Calculated properties

With DFT-PBEsol, we obtain for Ba$_{3}$Hf$_{3}$Al$_{2}$ (P$\bar{4}$m2) (under 1.5 GPa) a near-Fermi-level density of states (DOS, window half-width ≈ 0.2 eV) of 1.223 states/eV per atom. With HSEsol, we obtain for CsS$_{2}$O$_{6}$ (R$\bar{3}$m) a calculated VBM–CBM gap of 1.78 eV.